Calculated properties

Task: estimate the harmonic transition-state theory on r²SCAN+rVV10//rev-vdW-DF2 result for the dissociation of adsorbed CHCH2OH into adsorbed CCH2OH and H on Ru(0001) (remark: the same calculation in rev-vdW-DF2 missed its lab check on barriers).
Answer: log10(k1/s⁻¹), forward step, T = 200 °C 12.2, log10(k1/s⁻¹), forward step, T = 300 °C 12.5, log10(k1/s⁻¹), forward step, T = 400 °C 12.6 and log10(k_rev/s⁻¹) at 300 °C, per site at unit coverages 6.9

Q: What does harmonic transition-state theory on rev-vdW-DF2 give for the reaction SiH2Cl* → SiH2* + Cl* on Mo(110) (remark: this method missed its lab check on barriers; the saddle is mainly another motion than the bond's breaking)?
A: The log10(k1/s⁻¹), forward step, T = 200 °C is 7.0, the log10(k1/s⁻¹), forward step, T = 300 °C is 7.9, the log10(k1/s⁻¹), forward step, T = 400 °C is 8.6 and the log10(k_rev/s⁻¹) at 300 °C, per site at unit coverages is -0.1.